(Sc, W) co-doped monoclinic HfO₂ (P21/c) with 12.5% Sc and 6.25% W on the cation sites, no applied stress, one SQS realization with cell contents Hf₂₆Sc₄W₂O₆₄ | r²SCAN (remark: not checked against measurements) | direction-averaged optical permittivity 4.70
tetragonal P42/nmc Hf₀.₅Zr₀.₅O₂ co-doped with Y on 6.25% of cation sites and H on 3.12% of anion sites, no applied stress, one SQS realization with cell contents Hf₁₅Zr₁₅Y₂O₆₂H₂ | r²SCAN+rVV10 (remark: not checked against measurements) | direction-averaged optical permittivity 4.91
t-HfO₂ (P42/nmc) with 3.12% N on the anion sites and 1.56% compensating O vacancies (per O site), epitaxially matched to polar-phase (001) at -2% in-plane biaxial strain, oriented to minimize its own energy, Hf₃₂O₆₁N₂ cell | r²SCAN (remark: not checked against measurements; the tetragonal cell is distorted, and is tetragonal only on average) | direction-averaged optical permittivity 4.80
t-ZrO₂ (P42/nmc) with 3.12% C on the anion sites and 3.12% compensating O vacancies (per O site), Zr₃₂C₂O₆₀ supercell, zero stress | r²SCAN+rVV10 (remark: not checked against measurements) | direction-averaged optical permittivity 5.39
strontium-doped tetragonal Hf₀.₅Zr₀.₅O₂ (P42/nmc), 3.12% of cation sites, with O vacancies on 1.56% (compensating) plus 1.56% (uncompensated) of O sites, no applied stress, one SQS realization with cell contents Zr₁₆Hf₁₅SrO₆₂ | r²SCAN+rVV10 (remark: not checked against measurements; the tetragonal cell is distorted, and is tetragonal only on average) | direction-averaged optical permittivity 5.09
La+W co-substituted Hf₀.₅Zr₀.₅O₂ with the tetragonal P42/nmc structure (cation-site fractions: 6.25% La, 3.12% W), no applied stress, one SQS realization with cell contents Zr₁₅Hf₁₄La₂WO₆₄ | r²SCAN+rVV10 (remark: not checked against measurements) | direction-averaged optical permittivity 4.95
Ca+Ta co-substituted Hf₀.₅Zr₀.₅O₂ with the tetragonal P42/nmc structure (cation-site fractions: 6.25% Ca, 12.5% Ta), no applied stress, one SQS realization with cell contents Hf₁₃Zr₁₃Ta₄Ca₂O₆₄ | GGA-PBEsol (remark: not checked against measurements; the tetragonal cell is distorted, and is tetragonal only on average) | direction-averaged optical permittivity 5.27
t-Hf₀.₅Zr₀.₅O₂ (P42/nmc) with 3.12% N on the anion sites and 1.56% compensating O vacancies (per O site), ε_xx = ε_yy = -2% referred to the polar phase's (001) plane, this phase's own lowest-energy orientation, one SQS realization, Hf₁₆Zr₁₆O₆₁N₂ | LDA (remark: not checked against measurements) | direction-averaged optical permittivity 5.54
charge-compensated La/Ti co-doped polar orthorhombic Hf₀.₅Zr₀.₅O₂ (Pca2_1) with La on 12.5% and Ti on 6.25% of cation sites and vacancies on 3.12% of O sites, no applied stress, one SQS realization with cell contents Hf₁₃Zr₁₃La₄Ti₂O₆₂ | GGA-PBEsol (remark: not checked against measurements) | direction-averaged optical permittivity 5.29
ZrO₂ (polar orthorhombic, No. 29) doped with Sr and Nb on 6.25% and 12.5% of the cation sites respectively, no applied stress, one SQS realization with cell contents Zr₂₆Nb₄Sr₂O₆₄ | HSE (remark: not checked against measurements) | direction-averaged optical permittivity 4.74
polar orthorhombic (Pca21) ZrO2 with Pr on 12.5% of the cation sites and compensating vacancies on 3.12% of the O sites, stress-free, one quasi-random Zr28Pr4O62 cell | GGA-PBEsol (remark: not checked against measurements; the polar phase is strongly distorted) | direction-averaged optical permittivity 5.37
Ti-alloyed polar Pca2₁ Hf₀.₇₅Zr₀.₂₅O₂ with Ti on 6.25% of cation sites, no applied stress, one SQS realization with cell contents Hf₂₃Zr₇Ti₂O₆₄ | HSE (remark: not checked against measurements) | direction-averaged optical permittivity 4.56